According to r2SCAN, tetragonal ZnFe2Ti [P4/mmm, #123] (remark: doubtful) has a ρ of 7.092 g/cc, a mean NN distance of 2.572 angstrom, an a-axis length of 3.112 angstrom, a length of lattice vector c of 5.438 angstrom and a mean distance d_avg of the 14 nearest atoms from the Zn site of 2.739 angstrom.